DFT results

## ZnSiN2 (space group P-6m2), at 4 GPa
rev-vdW-DF2 results
DOS near E$_{F}$ (about ±0.2 eV): 0.370 states/eV per atom
Fermi-surface average of v$_{F}$: 3.544 10⁵ m/s

## AlB2-type B$_{2}$Sc
RPBE results
DOS near E$_{F}$ (about ±0.2 eV): 0.308 states/eV per atom
Fermi-surface average of v$_{F}$: 5.943 10⁵ m/s

## SZr (space group P4/nmm)
rev-vdW-DF2 results
DOS near E$_{F}$ (about ±0.2 eV): 0.680 states/eV per atom

## SiW (space group Cmmm)
DFT (PBEsol) results
DOS near E$_{F}$ (about ±0.2 eV): 0.574 states/eV per atom
G$_{H}$: 86.19 GPa
VRH-averaged elastic modulus E: 230.5 GPa
ν (Hill average): 0.337
aggregate compressional wave velocity V$_{P}$: 5.329 km s⁻¹
aggregate shear-wave velocity V$_{S}$: 2.641 km s⁻¹

## CHgRu$_{3}$ (space group Pm$\bar{3}$m), uniaxial strain ∥ [110]: -2%
DFT (PBEsol) results
DOS near E$_{F}$ (about ±0.2 eV): 1.318 states/eV per atom

## O$_{4}$TiV (space group Cmmm), +3% biaxial (001) strain at constant perpendicular cell length
DFT (PBE) results
remark: doubtful: the average over energy may be far from the value at the Fermi level itself, and can even change the other way
DOS near E$_{F}$ (about ±0.2 eV): 0.444 states/eV per atom

## In (space group I4$_{1}$/amd)
r2SCAN+rVV10 results
DOS near E$_{F}$ (about ±0.2 eV): 0.518 states/eV per atom
Fermi-surface average of v$_{F}$: 13.56 10⁵ m/s

## Nb4WSi5 (space group R-3m), on the lattice of Hf4WSi5
r2SCAN+SOC results
DOS near E$_{F}$ (about ±0.2 eV): 0.670 states/eV per atom

## rhombohedral Sb, applied [0001]–[1$\bar{1}$00] shear of +4.5%
r2SCAN meta-GGA results
remark: doubtful: the k-mesh, or the interpolation on it, may be too coarse
DOS near E$_{F}$ (about ±0.2 eV): 0.065 states/eV per atom

## CHf$_{2}$NTi$_{4}$ (space group P$\bar{3}$m1)
r2SCAN+rVV10 results
DOS near E$_{F}$ (about ±0.2 eV): 0.737 states/eV per atom

## SrAg2Ga (space group R-3m)
rSCAN results
DOS near E$_{F}$ (about ±0.2 eV): 0.464 states/eV per atom
Fermi-surface average of v$_{F}$: 7.255 10⁵ m/s

## ThCr2Si2-type As$_{2}$LaPd$_{2}$, +2% equibiaxial strain in (001)
DFT-LDA results
DOS near E$_{F}$ (about ±0.2 eV): 0.319 states/eV per atom
elastic strain energy: 5.836 meV per atom
mean in-plane stress σ$_{∥}$ (positive = tensile): 2.396 GPa

## LaO$_{6}$SbTi$_{2}$ (space group R3)
DFT (PBE) results
DOS near E$_{F}$ (about ±0.2 eV): 0.383 states/eV per atom
spin polarization ratio near the Fermi energy: 87.33 %
maximum spin magnetic moment on a single atom: 0.891 μB

## AgRu (space group Cmmm), 9 GPa
DFT (PBEsol) results
DOS near E$_{F}$ (about ±0.2 eV): 1.314 states/eV per atom
Fermi-surface average of v$_{F}$: 3.691 10⁵ m/s
spin polarization ratio near the Fermi energy: 1.57 %
maximum spin magnetic moment on a single atom: 0.329 μB

## gamma′-GaNi$_{3}$
r2SCAN meta-GGA results
DOS near E$_{F}$ (about ±0.2 eV): 0.598 states/eV per atom
Fermi-surface average of v$_{F}$: 3.101 10⁵ m/s
spin polarization ratio near the Fermi energy: -61.31 %
maximum spin magnetic moment on a single atom: 0.339 μB

## Si$_{4}$Ta$_{2}$TiV (space group Pmm2), applied [010]–[001] shear of +6.75%
r2SCAN meta-GGA results
DOS near E$_{F}$ (about ±0.2 eV): 0.433 states/eV per atom
elastic strain energy: 27.27 meV per atom
shearing stress: 8.476 GPa

## Se$_{2}$Ti (space group P4$_{2}$/nmc)
GFN1-xTB (tight binding) results
remark: doubtful
DOS near E$_{F}$ (about ±0.2 eV): 1.918 states/eV per atom

## FeMnNi$_{2}$ (space group I$\bar{4}$m2), +3.6% equibiaxial strain in (001)
DFT (PBE) results
remark: not the ground state
DOS near E$_{F}$ (about ±0.2 eV): 0.939 states/eV per atom
Fermi-surface average of v$_{F}$: 2.167 10⁵ m/s
spin polarization ratio near the Fermi energy: -12.83 %
maximum spin magnetic moment on a single atom: 3.023 μB

## Co2ZnGe (space group Fm-3m)
r2SCAN+rVV10 results
DOS near E$_{F}$ (about ±0.2 eV): 0.591 states/eV per atom
Fermi-surface average of v$_{F}$: 2.596 10⁵ m/s

## B2 RuSc, uniaxial strain ∥ [110]: -1.5%
DFT (PBEsol) results
DOS near E$_{F}$ (about ±0.2 eV): 0.894 states/eV per atom
Fermi-surface average of v$_{F}$: 5.295 10⁵ m/s
elastic strain energy: 1.744 meV per atom
σ$_{uniaxial}$ (tensile > 0): -2.278 GPa

## RuMoN2 (space group P4/mmm)
DFT (PBE) results
DOS near E$_{F}$ (about ±0.2 eV): 0.870 states/eV per atom
Fermi-surface average of v$_{F}$: 3.275 10⁵ m/s

## MoReTe$_{4}$, atomically thin sheet
DFT-LDA results
DOS near E$_{F}$ (about ±0.2 eV): 0.352 states/eV per atom

## CoFeNiPt (space group Pmmm), applied [010]–[100] shear of +4.5%
SCAN results
DOS near E$_{F}$ (about ±0.2 eV): 0.432 states/eV per atom
Fermi-surface average of v$_{F}$: 4.951 10⁵ m/s
spin polarization ratio near the Fermi energy: -29.06 %
maximum spin magnetic moment on a single atom: 3.157 μB

## AgMo (space group Pm$\bar{3}$m)
DFT-LDA results
DOS near E$_{F}$ (about ±0.2 eV): 1.297 states/eV per atom
structural energy difference relative to the Cmmm form: 450.1 meV per atom